DFT results

Formula  Symmetry  measured  Theory  Result
hexagonal cadmium telluride  -  CdTe (F-43m): Debye temperature = 162 K; CdTe (zincblende, F-43m): Poisson's ratio = 0.41, longitudinal speed of sound = 3.35 km/s, transverse speed of sound = 1.7 km/s (300 K)  bond-order (force field)  elastic constant C44 14.08 GPa; Poisson's ratio (Hill average) 0.313; longitudinal speed of sound in a polycrystal 3.152 km/s; transverse speed of sound in a polycrystal 1.643 km/s; elastic Debye temperature 168.8 K
Ge5SiN8  I-4  -  PET-OMat-S (machine-learned potential)  elastic constant C44 150.5 GPa; Poisson's ratio (Hill average) 0.265; Vickers hardness (empirical estimate) 16.22 GPa; longitudinal speed of sound in a polycrystal 7.982 km/s; transverse speed of sound in a polycrystal 4.512 km/s; elastic Debye temperature 665.5 K
trigonal ordered Mg0.25Cd0.5Zn0.25Te  P3m1  -  MACE-MPA-0+D3(BJ) (machine-learned potential)  elastic constant C44 10.02 GPa
tetragonal CoPtPdNi  P4mm  -  EAM (force field)  elastic constant C44 90.33 GPa; Poisson's ratio (Hill average) 0.360; longitudinal speed of sound in a polycrystal 4.523 km/s; transverse speed of sound in a polycrystal 2.114 km/s; elastic Debye temperature 302.1 K
cubic PdZnAl  F-43m  -  PBEsol  elastic constant C44 14.05 GPa; Poisson's ratio (Hill average) 0.444; longitudinal speed of sound in a polycrystal 4.453 km/s; transverse speed of sound in a polycrystal 1.410 km/s; elastic Debye temperature 186.6 K
face-centered cubic elemental silver  -  C44 = 45.5 GPa (cubic, single crystal, 298 K, adiabatic)  r2SCAN  elastic constant C44 45.12 GPa
tetragonal Tl5AlBi6  I4/mmm  -  PET-OMAD-S (machine-learned potential)  elastic constant C44 12.39 GPa
GaAl4P5  R3m  -  PET-OMat-S (machine-learned potential)  elastic constant C44 42.79 GPa; Poisson's ratio (Hill average) 0.251; Vickers hardness (empirical estimate) 7.252 GPa; longitudinal speed of sound in a polycrystal 7.394 km/s; transverse speed of sound in a polycrystal 4.262 km/s; elastic Debye temperature 511.6 K